fluorinated rutile SnO2(110), with 9.3 F per nm², reaction Sn* + F* + Zn(C2H5)2(g) → Sn(C2H5)* + ZnF(C2H5)(g) at a top Sn atom (originally bonded to 5 O and 1 F), 1.29 nm² cell | HSE06-D3(BJ)//r2SCAN+rVV10 (remark: not checked against measurements; a state may be metastable; sensitive to the slab's thickness) | reaction energy of the ligand's uptake -0.94 eV
*HCOOH → *CHOH + *O on Mo(321) predosed with fluorine to 10.8 atoms nm⁻², 1.11 nm² cell | harmonic transition-state theory on rev-vdW-DF2 (remark: this method missed its lab check on clean surfaces' barriers; any barrier to entering the layer is left out) | log10 of the reaction probability per collision from the gas (300 °C, if the layer doesn't block it) -2.4
α-cristobalite SiO2(101) with 4.9 single silanols per nm², reaction O-GaEt2* + H2 → O-GaHEt* + C2H6 (co-reactant's ligand exchange; following O-H* + GaEt3 → O-GaEt2* + C2H6; the grafted Ga is bonded to one O and one OH of the surface), 1.63 nm² cell | r2SCAN+rVV10 | zero-point correction to the activation barrier (from the adsorbed state) 0.03 eV | zero-point correction to the transition-state energy (relative to the separated reactants) 0.07 eV | zero-point correction to the adsorption energy before reaction 0.05 eV | zero-point correction to the reaction energy (from the separated reactants to the separated products) 0.18 eV
rutile GeO2 (space group P42/mnm), Cr on Ge's site, charge -1, spin 3/2, about D2h symmetry, nucleus: O with 3 Ge at 1.87 to 1.92 Å, 3.94 Å from the atom with the most spin, mean of 8 alike | HSE06 hybrid DFT | principal ¹⁷O hyperfine value (smallest in size) -0.16 MHz | principal ¹⁷O hyperfine value (middle in size) -0.18 MHz | principal ¹⁷O hyperfine value (largest in size) -0.78 MHz | core-polarization part of the isotropic ¹⁷O hyperfine coupling 0.03 MHz
HfZrO4 (space group Pc), N on O's site next to N on O's site, polar orthorhombic phase, Hf and Zr in alternate (001) planes, charge +1, spin 1/2, on the O site with 1 Hf and 2 Zr at a mean 2.11 Å and the O site with 1 Hf and 2 Zr at a mean 2.11 Å, about C1 symmetry, nucleus: N with 1 N at 1.36 Å, 2 Zr at 2.19 to 2.20 Å and 2 Hf at 2.34 to 2.90 Å, part of the defect, 1.36 Å from the atom with the most spin | HSE06 hybrid DFT | principal ¹⁴N hyperfine value (smallest in size) -9.47 MHz | principal ¹⁴N hyperfine value (middle in size) -10.5 MHz | principal ¹⁴N hyperfine value (largest in size) 34.9 MHz | core-polarization part of the isotropic ¹⁴N hyperfine coupling -14.6 MHz
O vacancy with added H near the Al$_2$O$_3$/As-terminated In$_{0.5}$Ga$_{0.5}$As(001) interface, 5.2 Å into the amorphous Al2O3 from interface 1, the upper As-terminated (001) face of In0.5Ga0.5As against Al2O3 | r2SCAN meta-GGA (remark: one site in one model; shallow levels aren't counted) | stable charge across the gap of In0.5Ga0.5As 1 e
zinc-blende SiGe (space group F-43m), Ir on Si's site, an ordered alloy, net spin 1 μB at charge 0 and 0 μB at charge -1 | r2SCAN meta-GGA (remark: the same atoms are lower as another defect; the spin is unsure; this method missed its lab check) | transition level above valence band (0/-1) 0.71 eV | transition level below conduction band (0/-1) 0.06 eV
Si$_2$H$_6$* on C$_6$H$_6$-precovered Si-terminated t-MoSi$_2$(112) (1.8 C$_6$H$_6$ per nm²), 1.65 nm² cell | rev-vdW-DF2 | net Bader charge on the adsorbate -0.03 e | work function change on adsorption 0.01 eV | highest harmonic wavenumber of the adsorbate 2152 cm-1
formation of CHOH* and O* from HCOOH* on the Ir(111) slab with Cp preadsorbed at a surface density of 1.9 nm⁻², 1.61 nm² cell | rev-vdW-DF2 (remark: this method missed its lab check on clean surfaces' barriers; the layer has a lower arrangement that the search missed) | activation barrier from the adsorbed reactant 0.77 eV | reverse activation barrier from the separately adsorbed products 0.61 eV
aqueous conversion of [Pd(C10H12N2O8)]²⁻ (square planar, singlet, ligand bound by 2 amine N and 2 carboxyl O) to [Pd(C10H12N2O8)(H2O)]²⁻ (square planar, singlet, ligand bound by 2 amine N and 1 carboxyl O), balanced by liquid water; ligand, in any protonation state: ethylenediaminetetraacetate | LC-ωPBE-D3(BJ)/SMD//B3LYP-D4 with no outer waters (remark: not checked against measurements) | standard Gibbs energy change at 25 °C 22.7 kJ/mol
the reaction Ru(acac)2(CO)2* → Ru(acac)2(CO)* + CO* on Ru(0001) precovered with 15.7 Zn per nm², 1.59 nm² cell, acac: acetylacetonate | rev-vdW-DF2 (remark: this method missed its lab check on clean surfaces' barriers) | activation barrier from the adsorbed reactant 1.75 eV | energy of the transition state relative to the gas-phase reactant 1.25 eV
amorphous Ga-Zn-O with Ga:Zn = 5:1, O atom (bonded to 2 Ga; to 3 Ga without the defect; 3.70 Å from the defect) at interstitial H (charge -1; as a hydroxyl; nearest metals Ga at 2.4 Å, Ga at 2.5 Å, Ga at 2.5 Å, Ga at 2.6 Å and Zn at 2.6 Å) | r2SCAN meta-GGA (remark: not checked against measurements; a learned potential made the glass; metals trap two of the electrons; includes a lasting rearrangement of the glass; without the cell's charged background, about 0.2 eV higher per unit of positive charge; with the core hole its sign may differ) | initial-state O 1s binding-energy shift (relative to its element's mean in the defect-free film) -0.73 eV | initial-state O 1s binding-energy shift (relative to the same atom without the defect) -0.43 eV
amorphous InGaZnO4 with 6.9 OH per nm², band of the bend of OH bonded to In and Zn (the higher in wavenumber of 2 such; one mode per cell) at the reacting site after the step O-H* + O-SiH2(NEt2)* → (O)2SiH2* + HNEt2 (earlier: SiH2(NEt2)2 binds at O-H and loses NEt2 as HNEt2), 1.2 nm² cell | rev-vdW-DF2 (remark: not checked against measurements; one small patch, and a learned potential made the glass; the product may have lower forms) | infrared intensity (per cell, field normal to the surface) 0.4 km/mol
gas-phase ligand exchange Mo((CH3)3CN)2(N(CH3)2)2 + SiH2Cl2 → Mo((CH3)3CN)2(N(CH3)2)Cl + SiH2ClN(CH3)2 | ωB97X-D3(BJ) | Mo-Cl distance (new bond in the first product) 2.32 Å | Mo-Cl Mayer bond order (new bond in the first product) 0.90 | Hirshfeld charge on the Mo in the first product 0.72 e | Si-N distance (new bond in the second product) 1.70 Å | Si-N Mayer bond order (new bond in the second product) 1.21 | Hirshfeld charge on the Si in the second product 0.36 e
clean Cu(111), surface Cu atom (bonded to 9 Cu, and to Ti of the adsorbate; level with the adsorbate-free surface's top heavy atom) beside intact adsorbed Ti(OMe)4, coverage 1.14 per nm² | PBEsol ΔSCF on r2SCAN+rVV10 geometries (remark: its lab check passed, but had no case like this) | core-level Cu 2p3/2 binding energy (from the Fermi level, calibrated to one measured line) 932.60 eV | core-level Cu 2p3/2 binding-energy shift (relative to the substrate's own line) -0.21 eV
Sc- and W-codoped o-ZrO$_2$ (Pca2₁), Sc at 12.5% and W at 6.25% of the cation sublattice, stress-free, one quasi-random Zr26Sc4W2O64 cell | DFT (PBEsol) (remark: not checked against measurements) | mean optical permittivity 5.61
the reaction SiClF3* → SiF3* + Cl* on Si-terminated tetragonal WSi2(112) precovered with 9.6 F per nm², 1.24 nm² cell | RPBE//rev-vdW-DF2 (remark: the barrier may be too high, as the path starts above the reactants' lowest state; the surface itself rearranges; the layer rearranges into a higher form than its reference, and a lower one may exist; may include a further rebuilding of the surface) | energy of the transition state relative to the gas-phase reactant 3.05 eV | energy of the transition state less that on the clean surface, both relative to the gas 2.24 eV
outward diffusion of F at the Ni/Si-terminated NiSi(111) surface, axes b < a < c, the most weakly bound atom of an adsorbed layer of 5.2 F atoms/nm² (4 per cell), with the others left on the surface, from its most stable site 2.15 to 4.3 Å deep to that up to 2.15 Å deep | rev-vdW-DF2 + harmonic transition-state theory (remark: not checked against measurements) | log10 of the rate constant in s⁻¹ (200 °C) 4.5 | log10 of the rate constant in s⁻¹ (300 °C) 5.9 | log10 of the rate constant in s⁻¹ (400 °C) 6.9
amorphous In-Ga oxide (In:Ga = 1:5), O atom (bonded to 3 Ga at 1.84 to 2.08 Å) (the higher in coupling of 2 such), defect-free, quenched sample 8 | HSE06 on r2SCAN geometries (remark: such values missed their lab check; a learned potential made the glass) | quadrupole coupling C_Q of ¹⁷O 5.22 MHz
an N vacancy near the interface of Si3N4 on the polar faces of GaN, 3.9 Å into the GaN from interface 1, the Ga face, (0001), of GaN against Si3N4 | TASK (remark: one site in one model; one charge is only metastable; the same calculation in HSE06 missed its lab check) | transition level above valence band of GaN (+3/+1) -0.05 eV | transition level above valence band of GaN (+2/+1) -0.14 eV
amorphous In-Ga oxide (In:Ga = 2:1), O atom (of a hydroxyl; neighbours In at 2.11 Å (which has 6 O), In at 2.14 Å (6 O), In at 2.35 Å (6 O); H at 0.975 Å; 0.97 Å from the defect) at interstitial H (charge -1; as a hydroxyl; nearest metals In at 2.4 Å, In at 2.5 Å, In at 2.5 Å, In at 2.6 Å and Ga at 3.0 Å) | r2SCAN meta-GGA (remark: not checked against measurements; a learned potential made the glass; metals trap two of the electrons, and in HSE06 such forms are almost never as stable as charge +1; includes a lasting rearrangement of the glass; without the cell's charged background, about 0.2 eV higher per unit of positive charge; with the core hole its sign may differ) | initial-state O 1s binding-energy shift (relative to its element's mean in the defect-free film) 0.62 eV | initial-state O 1s binding-energy shift (relative to the same atom without the defect) 1.20 eV
Al replacing one Si atom near the interface of the SiO$_2$/Si(001) stack after H addition, 3.6 Å into the Si from interface 1 | HSE06 hybrid DFT (remark: one site in one model; not checked against measurements) | passivation reaction energy (negative if exothermic) exchanging atoms with H2 molecules (Fermi level at mid-gap of Si) 0.20 eV
H-terminated Ge(111) (one H per surface Ge atom), etch step (*Ge)3GeH + F(g) → (*Ge)3Ge• + HF(g) (F• taking H), 1.25 nm² cell | r2SCAN+rVV10 (remark: this method missed its lab check on barriers; a lower path may exist; a state is metallic, and so sensitive to the k-mesh; no saddle was found; semilocal DFT tends to lower or remove radicals' barriers) | overall barrier (largest rise from any state to a later one, desorption included) 0.12 eV
amorphous In-Ga-O with In:Ga = 1:2, O atom (bonded to 1 In and 2 Ga; 3.42 Å from the defect) at interstitial H (charge -1; as a hydroxyl; nearest metals Ga at 2.4 Å, In at 2.8 Å, Ga at 2.9 Å, Ga at 3.1 Å and Ga at 3.4 Å) | LAK on r2SCAN geometries (remark: such values missed their lab check; a learned potential made the glass; metals trap two of the electrons, and in HSE06 such forms are almost never as stable as charge +1) | quadrupole coupling C_Q of ¹⁷O 5.41 MHz
polar orthorhombic (Pca21) HfO$_2$ with S on 6.25% of the anion sites, stress-free, Hf32O60S4 cell, single domain, axis 1 the long one and 3 along the polarization as counted from fluorite | HSE06 hybrid DFT (remark: not checked against measurements) | piezoelectric constant d33 -3.3 pm/V | piezoelectric constant d31 -1.7 pm/V | piezoelectric constant d32 -2.9 pm/V | piezoelectric constant d15 -4.1 pm/V | piezoelectric constant d24 6.8 pm/V | piezoelectric constant d33,f of a clamped film (along c) -4.82 pm/V
a free-standing (100) film of 6 cation layers cut from antipolar orthorhombic (Pbca) HfO2, indexed on a 10.0 × 5.2 × 5.0 Å cell, at -3% biaxial strain, bare | r2SCAN+rVV10 (remark: not checked against measurements; it may have no barrier to the lower form; only metastable; the k-mesh can miss a band edge) | electron affinity (from the bulk band edge, face with the higher vacuum level) 3.36 eV | electron affinity (from the bulk band edge, face with the lower vacuum level) 3.31 eV
(Sr, Zr) co-substituted perovskite CaTiO$_3$ (6 Sr on Ca sites and 6 Zr on Ti sites per 8 formula units), one quasi-random cell, stress-free, space group P1 | r2SCAN+rVV10 (remark: not checked against measurements) | effective coordination number of Sr 8.5 | largest displacement of Sr from its ideal site 0.24 Å | mean bond length of Zr 2.088 Å | shortest bond of Zr 2.044 Å | effective coordination number of Zr 6 | largest displacement of Zr from its ideal site 0.07 Å
C on O's site with added H near the interface of amorphous Al2O3 on amorphous In3GaZn2O8, 2.3 Å into the amorphous In3GaZn2O8 from interface 1 | TASK (remark: one site in one model; shallow levels aren't counted; the passivant doesn't stay bonded at the defect; includes a wider rearrangement of the stack; its depth differs with its charge) | stable charge with the Fermi level at the VBM of amorphous In3GaZn2O8 7 e | stable charge with the Fermi level at the CBM of amorphous In3GaZn2O8 -1 e
C on Si's site near the interface of SiO2 on the polar faces of 4H-SiC, 1.4 Å into the 4H-SiC from interface 2, the C face, (000-1), of 4H-SiC against SiO2 | r2SCAN meta-GGA (remark: one site in one model; shallow levels aren't counted; includes a wider rearrangement of the stack) | stable charge with the Fermi level at the VBM of 4H-SiC 2 e | stable charge with the Fermi level at the CBM of 4H-SiC 0.00 e
heavily doped InSb (F-43m) with 3.12% substitution of In by Si ([Si] = 4.5×10²⁰ cm⁻³), periodic array of neutral dopants, at the undoped r2SCAN+rVV10 lattice | r2SCAN meta-GGA (remark: not checked against measurements) | change from spin-orbit coupling in the Fermi level's depth in the band (undoped host with as many electrons in rigid bands) -0.122 eV
the aqueous cleavage of the Si-H bond of SiH(CH3)2-H (a cluster model of hydrogen-rich SiC or SiCO) by F⁻, 3 further explicit waters, etchant at 1 mol/L, associative path | ωB97M-V/C-PCM//B3LYP-D4 (remark: this method missed its lab check; a structure keeps a stray imaginary mode) | Gibbs energy of the first intermediate relative to the separated reactants (adduct, 25 °C) 80.4 kJ/mol
the reaction Rh(acac)(cod)* + O* → Rh(cyclo[CH2CH2CHCHCH2CHCHCH])(acac)* + OH* on Rh(211), acac: acetylacetonate, cod: 1,5-cyclooctadiene | harmonic transition-state theory on optB88-vdW//rev-vdW-DF2 (remark: the same calculation in rev-vdW-DF2 missed its lab check on barriers; an adsorbate's ring lies on the surface, and has nearly left its metal; the barrier may be far too high, as the path may not begin at the reactant's lowest pose) | log10 of the backward rate constant in s⁻¹ (300 °C, per site at unit coverages) -8.3